Calculated properties

Compound & Symmetry & Theory & Result \\
\hline
magnesium tungsten nitride Mg2WN3 & No. 15 & HSE06 & calculated energy band gap 0.00 eV \\
Ti3NiIr2Zn2Al & No. 38 & r2SCAN & mean atoms-in-molecules (AIM) basin volume for Ti 9.8 Å^3; mean atoms-in-molecules (AIM) basin volume for Ni 17.9 Å^3; mean atoms-in-molecules (AIM) basin volume for Ir 23.8 Å^3; mean atoms-in-molecules (AIM) basin volume for Zn 13.8 Å^3; mean atoms-in-molecules (AIM) basin volume for Al 7.5 Å^3 \\